Simulation summary

PET-OMat-S (machine-learned potential) predicts that Sc2Ni6Si (P-3m1, #164) (remark: without LO-TO splitting) has an ω_max(Γ) of 456 cm-1.
DFT (r2SCAN) predicts that CsRbO (R3m) (remark: doubtful: it relaxed to a cell whose proportions differ from the given one's by over 8%; without LO-TO splitting) has an ω_max(Γ) of 257 cm-1.
rVV10 predicts that Hf4TiSSe9 (Cm, #8) (remark: without LO-TO splitting) has an ω_max(Γ) of 289 cm-1.
DFT (PBEsol) gives Y3Au4Ga2 (C2/m, #12) (remark: without LO-TO splitting) an ω_max(Γ) of 216 cm-1.